Calculated properties

DFT-r2SCAN run on AlTiTaO6 [P42nm, No. 102] finished: atomic volume = 10 Å3/atom
r2SCAN+rVV10 run on AgHg2CdInTeS4 [C2221] finished: atomic volume = 27 Å3/atom
DFT-HSE06 run on antiperovskite Sr3SnO [Pm-3m, No. 221] finished: calculated lowest direct bandgap = 0.16 eV, calculated E_gap with SO coupling = 0.00 eV
DFT-r2SCAN run on NiPt [P4/mmm, No. 123] finished: theoretical density = 16.05 g/cc, signed distance to the hull of all other phases (positive above) = 33 meV per atom, cohesive energy = 5.27 eV atom⁻¹, D(E_F) = 0.96 per eV per atom
DFT-r2SCAN run on K2Ge2SiO7 [P21, No. 4] finished: atomic volume = 15 Å3/atom
r2SCAN+rVV10 run on NaSnP [R3m], (11-20) surface finished: valence band maximum below the vacuum level = 3.7 eV
DFT-PBEsol run on Hf2Zr2N5H [C2] finished: magnetization M = 0.0 μB per atom
DFT-HSE06 run on diniobium pentoxide [P42/m, No. 84] finished: calculated lowest direct bandgap = 4.13 eV [measured: Nb2O5 (orthorhombic, Pbam): band gap 3.5 eV]
DFT-r2SCAN run on MgIr2Be2 [P4/mbm, No. 127] finished: atomic volume = 12 Å3/atom
DFT-r2SCAN run on KNa2LaPd6B2 [R3m, No. 160] finished: theoretical density = 6.58 g/cc, signed distance to the hull of all other phases (positive above) = 42 meV per atom, cohesive energy = 4.07 eV atom⁻¹, D(E_F) = 0.25 per eV per atom
r2SCANh run on Sr11Sb4Te5 [Cc, No. 9] finished: magnetization M = 0.0 μB per atom
DFT-r2SCAN run on HgCd2O3 [R-3m, No. 166] finished: theoretical density = 8.68 g/cc, signed distance to the hull of all other phases (positive above) = 7 meV per atom, cohesive energy = 2.83 eV atom⁻¹
DFT-r2SCAN run on Cr2TiN2H [P-3m1, No. 164] finished: shear modulus = 116 GPa, Young's modulus = 282 GPa
DFT-r2SCAN run on Pt2Cu [P-3m1, No. 164], (0001) slab finished: workfunction = 5.7 eV
DFT-r2SCAN run on HoScRe3Os [P63mc, No. 186], (10-12) slab finished: surface energy = 2.5 J m-2
DFT-r2SCAN run on Ba2As7I [P213], (100) surface finished: surface energy = 0.3 J m-2
DFT-r2SCAN run on Li2Ni5H3 [I4/mmm, No. 139] finished: atomic volume = 8 Å3/atom
the study of doping limits (r2SCAN+rVV10, against HSE06's band edges) run on beta-stannous selenide [Cmcm, No. 63] finished: n-type doping limit (E_CBM − E_F) = -0.05 eV, E_F − E_V at the p-type doping limit = -0.50 eV
DFT-r2SCAN run on HfSn [Cmcm] finished: calculated band gap = 0.0 eV
DFT-r2SCAN run on TaNi [P4/nmm, No. 129], (101) slab, without spin polarization finished: surface energy = 3.0 J m-2
DFT-r2SCAN run on wurtzite magnesium monosulfide finished: shear modulus = 21 GPa, Young's modulus = 56 GPa
DFT-HSE06 run on Rb6K2Na3InAl4F24 [R3m] finished: calculated E_gap with SO coupling = 6.24 eV
DFT-r2SCAN run on CuGaSi2O6 [C2/c, No. 15] finished: bulk elastic modulus = 32 GPa
DFT-HSE06 run on La2BeO4 [Pnma, No. 62] finished: atomic volume = 15 Å3/atom